| formula | symmetry | system | functional | result |
|---|---|---|---|---|
| MgScPt | Pnma, no. 62 | - | r2SCAN+SOC | atomic volume 18.9 Å3/atom |
| TiMo$_7$ | R$\bar{3}$m, no. 166 | $\mathrm{Ti_{Mo}}^{×}$ center (site 2 of 3), calculated in a cell of 32 atoms | DFT (PBEsol) | near-Fermi-level density of states (DOS, window half-width ≈ 0.4 eV) 0.594 states/eV per atom |
| MoSeTe | - | sheet | HSE06 hybrid DFT | ionization energy 5.44 eV |
| RhAsTe | P213 | (001) surface, 6.2 Å film | HSE06 hybrid DFT | ionization energy 5.17 eV |
| Sr$_2$Si$_2$S$_3$O$_3$ | Fmmm, no. 69 | - | SevenNet-l3i5 (machine-learned potential) | B$_0$ 93 GPa |
| AuCu$_2$Sn$_3$ | R$\bar{3}$, no. 148 | - | r2SCAN meta-GGA | lattice parameter along the a axis 7.307 angstrom; lattice parameter c 15.59 angstrom; density 9.399 g/cm^3; average nearest-neighbor distance 2.612 angstrom; shortest interatomic distance 2.544 angstrom |
| NiB4 | R-3m | P substituting for B (7-fold site), 1 in 52 | HSE06 hybrid DFT | substitutional energy 1.93 eV |
| Y$_5$CuTe$_4$ (110) | I4/m, no. 87 | t$_{film}$ = 6.7 Å | DFT (PBEsol) | work function φ 3.50 eV |
| delafossite CuGaO$_2$ | - | $\mathrm{Na_{Ga}}$ center, with 14.3% sodium | r2SCAN+D4 | cell spin magnetic moment 2 μB; largest local magnetic moment (spin contribution) 0.261 μB |
| Hf3Zr2WSi6C12 | P31m | - | SCAN+rVV10 | atomic volume 12.8 Å3/atom |
| Cu$_2$MnGaSe$_4$ | I$\bar{4}$2m, no. 121 | $\mathrm{Ga_{Mn}}^{×}$ center, calculated in a cell of 32 atoms | r2SCAN meta-GGA | average nearest-neighbor outward relaxation at the defect site -0.039 angstrom; greatest distance moved by any host atom 0.064 angstrom |
| CaInGaF$_6$ | P312, no. 149 | - | DFT (PBEsol) | c$_{13}$ 21.20 GPa; c$_{33}$ 27.89 GPa; c$_{44}$ 9.20 GPa; Hill-averaged Poisson ratio 0.363 |